DFT results

With PBEsol, we obtain for the Ba-Cd-La compound BaCd4La (F-43m, cubic) a ρ(300 K) of 43.5 μΩ-cm.
With PBEsol, we obtain for BaMg2AgSi (I4mm) a ρ(300 K) of 19.7 μΩ-cm.